compound & space group & system & functional & remark & highest optical phonon frequency at Γ [cm^-1] \\
\hline
MoMn$_2$Al & #225 & - & MACE-MPA-0 (machine-learned potential) & without LO-TO splitting & 348 \\
Mg$_2$Zr$_2$Zn & #139 & - & MACE-MPA-0 (machine-learned potential) & without LO-TO splitting & 218 \\
NaCu$_2$ & #227 & - & GGA-PBEsol & without LO-TO splitting & 251 \\
InGa$_2$P$_2$As & #119 & - & GGA-PBEsol & without LO-TO splitting & 348 \\
CuSnBi & #186 & under an applied pressure of 1 GPa & PET-MAD-S 1.6 (machine-learned potential) & without LO-TO splitting & 173 \\
BaAl2S4 & Cccm & - & r²SCAN & without LO-TO splitting & 520 \\
CsNaPdH$_2$ & #160 & - & PET-OMat-S (machine-learned potential) & without LO-TO splitting & 1821 \\
NbFe$_2$In & #225 & +1% equibiaxial strain in (110) & HSE & without LO-TO splitting & 279 \\
strontium hexafluoroplumbate(IV) (SrPbF$_6$) & #148 & using the SrSnF$_6$ cell parameters & SG4 & without LO-TO splitting & 536 \\
VPdAl₂ & P4/mmm, #123 & - & HSE & without LO-TO splitting & 368 \\
Co$_4$HfNbSi$_4$ & #65 & - & GGA-PBEsol & without LO-TO splitting & 550 \\
CaNiC & #131 & - & WC & without LO-TO splitting & 854 \\